Calculated properties

Q: What does rev-vdW-DF2 give for the reaction MoI3* → MoI2* + I* on Si-terminated Mo5Si3(110) (remark: this method puts whole depositions too far uphill)?
A: The reaction energy relative to isolated adsorbed species, without coadsorbate interactions is -0.49 eV.